Computed values

La₂Pt₃AgGe₄ [No. 115] / OFR2 / N(E) within ~0.4 eV of EF 0.461 states/eV per atom